Computed values

PBE+D3(BJ) predicts that a 2D sheet of orthorhombic AgNO2 (Imm2) (N = 2 layers) has an ionisation energy of 6.46 eV. PBE gives a (100)-oriented film of TaGa2Al intermetallic (around 8 Å in thickness) an E_vac − EF of 4.22 eV. PBE+D3(BJ) gives a neutral Se_Te center in trigonal Hf2SSe2Te (P3m1) (cell size N_atoms = 24) (remark: doubtful) an electronic DOS in a window of about ±0.4 eV centered on the Fermi energy of 0.159 states/eV per atom. PBE predicts that the (11-20) facet of rhombohedral indium gallium phosphide (In4GaP5) (R3m) (t_film = 6.2 Å) has a surface energy γ of 0.62 J m⁻². r2SCAN gives Hf3VO8 (Cm) a crystal density of 7.231 g/cm³, a mean nearest-neighbor separation of 1.927 Å, a length of lattice vector a of 12.89 Å, a b lattice parameter of 3.909 Å, a c-axis length of 6.806 Å and a ∠(a, c) of the conventional cell of 106.9 deg. r2SCAN gives Sr substituting for Ba (5-fold site) in Ba5Al5Pb (P-6m2) (1 in 15) an electronic DOS in a window of about ±0.4 eV centered on the Fermi energy of 0.369 states/eV per atom. AM05 predicts that the (110) surface of VNiSi (F-43m) (3.8 Å film) has an E_vac − EF of 4.15 eV. PET-OMat-S (machine-learned potential) gives PdNi (Pmmn) a Hill shear modulus of 55.12 GPa, a polycrystalline Young's modulus (Hill) of 149.9 GPa, a Poisson's ratio (Voigt–Reuss–Hill average) of 0.360, a speed of sound (longitudinal, polycrystalline) of 4.925 km/s, a polycrystalline transverse sound velocity of 2.304 km/s and a Debye temperature from elastic wave velocities of 326.7 K. MACE-MPA-0 (machine-learned potential) gives cubic Sr4Te3S (Pm-3m) a volume per atom of 35.6 Å³ per atom. HSE06 gives triclinic Al3InP2As2 (P1) (remark: doubtful: it includes the strain energy of another functional's geometry) an energy of mixing ΔE_mix (reference states: In2PAs and Al2PAs, both in space group Cm) of 9.913 meV/atom. revTPSS gives a 2D sheet of hexagonal Ga2TeSe (P63mc) (N = 2 layers) (remark: doubtful) an ionisation energy of 4.88 eV. PBEsol gives the (010) facet of orthorhombic CoCuGeSi (Pmc21) (t_film = 11.5 Å) an E_vac − EF of 4.08 eV. PBEsol gives Ge substituting for Si in Co2FeSi (Fm-3m) (25% Ge) a total spin moment per cell of 20.47 μ_B and a maximum local spin moment of 2.663 μ_B. r²SCAN+D3(BJ) predicts that the (0001) facet of α-quartz SiO2 (P3221) (t_film = 9.1 Å) has an ionisation energy of 8.70 eV. Experiment gives SiO2 (amorphous) an ionisation energy of 9.4 eV. r²SCANh predicts that a 2D sheet of monoclinic W2Mo3S3Se7 (Cm) (N = 2 layers) has a calculated Eg (direct) of 1.929 eV. PBE predicts that In2Sc4AlN7 (Imm2) has a volume per atom of 11.6 Å³ per atom.